Calculated properties

Within DFT (PBE), La3CoNi2Hg intermetallic [Cmcm] is found to have a formation energy from the elements of -0.28 eV per atom.